With MS2, we obtain for W2B (space group I4/mcm, #140) (under biaxial strain of +0.75% in the (110) plane) a DOS within ~0.2 eV of E_F of 0.566 states/eV per atom.
With AM05, we obtain for Hf2RuCu (space group Fm-3m, #225) a DOS within ~0.2 eV of E_F of 0.727 states/eV per atom and an average band velocity magnitude at E_F of 3.861 10⁵ m/s.
With r2SCAN meta-GGA, we obtain for RuCuAl4 (space group R-3m, #166) a DOS within ~0.2 eV of E_F of 0.354 states/eV per atom, a direction-averaged Drude plasma frequency of 5.861 eV, an ab-plane unscreened plasma frequency of 6.637 eV, an intraband plasma energy for polarisation parallel to the c axis of 3.866 eV, an orientation-averaged ρλ product of 11.90 10⁻¹⁶ Ω m² and a product of resistivity and electron mean free path in the ab plane of 9.494 10⁻¹⁶ Ω m².
With r2SCAN+D3(BJ), we obtain for η-AuSn4 (space group Ccce) (+1.6% biaxial strain in the (001) plane) a DOS within ~0.2 eV of E_F of 0.424 states/eV per atom, an elastic strain energy of 3.883 meV per atom and an average in-plane stress (tensile positive) of 1.530 GPa.
With r2SCAN+rVV10, we obtain for Sc3CoAl3Ge2 (space group P-62m) a DOS within ~0.2 eV of E_F of 0.293 states/eV per atom.
With DFT-LDA, we obtain for Nb3Te (space group Pm-3n) a DOS within ~0.2 eV of E_F of 0.548 states/eV per atom.
Calculations on BaPdCuGa (space group R3m, #160) ((0001)-plane biaxial strain: +3%, cell clamped out of plane) with rev-vdW-DF2 yield a DOS within ~0.2 eV of E_F of 0.605 states/eV per atom, an average band velocity magnitude at E_F of 5.132 10⁵ m/s, an elastic strain energy of 19.72 meV per atom and an average in-plane stress (tensile positive) of 4.211 GPa.
With WC, we obtain for alpha′-Ag3In (space group Pm-3m, #221) (-1% axial strain in the [111] direction) a DOS within ~0.2 eV of E_F of 0.297 states/eV per atom and an average band velocity magnitude at E_F of 12.22 10⁵ m/s.
Calculations on WP (space group P-6m2, #187) with GGA-PBEsol yield a DOS within ~0.2 eV of E_F of 0.381 states/eV per atom, an average band velocity magnitude at E_F of 6.858 10⁵ m/s, a direction-averaged Drude plasma frequency of 6.018 eV, an ab-plane unscreened plasma frequency of 5.636 eV, an intraband plasma energy for polarisation parallel to the c axis of 6.716 eV and an orientation-averaged ρλ product of 10.28 10⁻¹⁶ Ω m².
With PBEsol+SOC, we obtain for CaIrCoSi2 (space group I-4m2, #119) a DOS within ~0.2 eV of E_F of 0.347 states/eV per atom.
With HSE06 hybrid DFT, we obtain for TiIrCoAl (space group F-43m, #216) (at p = 8 GPa) a DOS within ~0.2 eV of E_F of 0.199 states/eV per atom, a near-E_F spin polarization of 100 % and a largest on-site spin moment of 1.554 Bohr magnetons.
Calculations on CoLi7 (space group I4/mmm, #139) with optB86b-vdW yield a DOS within ~0.2 eV of E_F of 0.593 states/eV per atom, a near-E_F spin polarization of -33.66 % and a largest on-site spin moment of 1.532 Bohr magnetons.